A Ga atom (with a share of the trapped electrons; neighbours O at 1.85, 1.89 and 1.91 Å; nearest metal Ga at 2.57 Å; 1.72 Å from the defect) at an O vacancy (charge 0; the missing O was bonded to 1 In and 2 Ga; nearest metals Ga at 1.5 Å, Ga at 1.7 Å, In at 2.4 Å, In at 3.2 Å and Ga at 3.6 Å) in melt-quenched amorphous InGaZnO4 (quench rate 3 K/ps) was studied in r²SCAN (remark: a learned potential made the glass), where its sphere-projected s population difference for the same atom (defective minus defect-free) equals 0.06.